Calculated properties

Q: What does PBEsol give for an ordered alloy with Se on 1 of 16 Si sites in Si (Fd-3m) (neutral Si15Se cell of symmetry F-43m)?
A: The average lattice constant a (per host unit cell) is 5.456 Å.

Q: What does r2SCAN give for an ordered alloy formed by replacing 1 out of every 8 Al atoms with C in aluminum nitride (AlN) (P6_3mc) (B4 parent lattice, cell formula Al7CN8, cell symmetry P3m1, total charge 0)?
A: The average lattice constant a (per host unit cell) is 3.063 Å, the average lattice constant ⟨c⟩ in terms of the host cell is 4.764 Å and the ΔV per C atom vs. the undoped host is -11.3 Å^3.